Calculated properties

| compound | symmetry | system | theory | remark | surface energy [J m-2] |
|---|---|---|---|---|---|
| Rb2Hg3Se4 | Ibam | (031) surface | r²SCAN+rVV10 | - | 0.32 |
| Re<sub>3</sub>Co(0001) surface | P6<sub>3</sub>/mmc, no. 194 | - | r2SCAN | - | 2.91 |
| La<sub>8</sub>Sc<sub>7</sub>MoO<sub>24</sub>(11-1) surface | P-1, no. 2 | - | r2SCAN | - | 1.35 |
| ScNiC<sub>2</sub>(111) surface | P4/nmm, no. 129 | nonmagnetic calculation | r2SCAN | - | 1.36 |
| Au<sub>5</sub>Hg<sub>8</sub>(211) surface | I-43m, no. 217 | - | r2SCAN | perhaps lowered by a distortion | 0.27 |
| L12 Pd<sub>3</sub>Sn(111) surface | - | - | r2SCAN | - | 1.28 |
| ordered Sb<sub>2</sub>Te<sub>1.5</sub>Se<sub>1.5</sub>(20-1) surface | Cm, no. 8 | - | r²SCAN+D4 | - | 0.31 |
| HfNb<sub>2</sub>C<sub>3</sub>(10-12) surface | P-3m1, no. 164 | - | r²SCAN+rVV10 | - | 1.97 |